DFT results

La3 O13 Si4 Y1 (P-1) by DFT-r2SCAN => B_0 128 GPa
O15 Sr1 V10 (Cmce) by r²SCAN+U => density 5.00 g/cc, decomposition energy ΔE_d (compound minus competing phases) -19 meV atom⁻¹
B1 Pd2 (Pnnm) by DFT-r2SCAN => elastic shear modulus 49 GPa, Young's modulus 136 GPa
quadruple perovskite CeCu3Mn4O12 by DFT-r2SCAN => density 6.37 g/cc, decomposition energy ΔE_d (compound minus competing phases) -3 meV atom⁻¹, cohesive energy (E_coh) 5.07 eV atom⁻¹, total density of states (TDOS) at E_F 0.45 per eV per atom
Cs2Ba4CuZn4Si29 (I-4) by DFT-r2SCAN => elastic shear modulus 54 GPa, Young's modulus 129 GPa
Os2 Re2 Y1 Zr1 (P3m1) by DFT-r2SCAN => elastic shear modulus 60 GPa, Young's modulus 165 GPa
C5 Mo3 Zr2 (P63/mmc), (20-21) face by DFT-r2SCAN => surface energy γ 2.73 J m-2
La3Ni2Si2 (Immm) by DFT-r2SCAN => density 6.06 g/cc, decomposition energy ΔE_d (compound minus competing phases) 48 meV atom⁻¹, cohesive energy (E_coh) 4.98 eV atom⁻¹, total density of states (TDOS) at E_F 0.79 per eV per atom
Al2 O6 Sr1 Th1 (Cmcm) by DFT-r2SCAN => B_0 200 GPa
Ca1 In15 Ni1 O48 Y15 (P1) by DFT-HSE06 => total magnetic moment per atom 0.00 μB per atom
NaLiSc2Te4 (Cccm) by r²SCAN+rVV10 => total magnetic moment per atom 0.00 μB per atom
Al2 Hf1 Mg2 Na6 O12 Sn1 (C2), (1 0 -2) face by DFT-r2SCAN => ionization energy 5.01 eV